Computed values

(110) cubic Co$_{2}$MnGe surface in Fm-3m by PET-MAD -> transition-state energy E$_{TS}$ for dissociative adsorption of CH$_{4}$ (ML force field for both relaxation and energies) 0.16 eV, non-dissociative CH$_{4}$ adsorption energy for structures optimised and evaluated with a machine-learning interatomic potential -0.24 eV, co-adsorption energy of neighbouring CH$_{4}$ fragments from a machine-learning interatomic potential at its own optimised geometries -0.83 eV